DFT results

PBE run on Sn₂SrCaO₆ in No. 25 finished: electron effective mass = 0.20 m₀